Calculated properties

crystal  case  functional  remark  log10 of the rate constant in cm³ molecule⁻¹ s⁻¹ (100 °C, high-pressure limit)  log10 of the rate constant in cm³ molecule⁻¹ s⁻¹ (200 °C, high-pressure limit)  log10 of the rate constant in cm³ molecule⁻¹ s⁻¹ (300 °C, high-pressure limit)  log10 of the rate constant in cm³ molecule⁻¹ s⁻¹ (400 °C, high-pressure limit)
the gas-phase oxidative addition Ir(acac)(cod) + SiH2Cl2 → Ir(SiH2Cl)(acac)(cod)Cl  acac: acetylacetonate, cod: 1,5-cyclooctadiene  transition-state theory with Eckart tunneling on PBE0-D3(BJ)//ωB97X-D3(BJ)  the same calculation in ωB97M-V missed its lab check on rates; may be far slower at low pressure  -21.0  -20.0  -19.2  -18.7